{"formula": "c-boron nitride", "case": "Mg–Mg defect pair (Mg_{B}–Mg_{B}), lowest-energy configuration for each charge state", "xc": "r²SCAN", "remark": "not checked against measurements", "relaxation volume (charge 0) [Å³]": 20.0, "slope of the formation energy with tensile biaxial strain in the (001) plane (charge 0, minimum over orientations) [meV/%]": -820, "slope of the formation energy with tensile biaxial strain in the (001) plane (charge 0, maximum over orientations) [meV/%]": -669, "slope of the formation energy with tensile strain under uniaxial stress along [110] (charge 0, minimum over orientations) [meV/%]": -413, "slope of the formation energy with tensile strain under uniaxial stress along [110] (charge 0, maximum over orientations) [meV/%]": -262}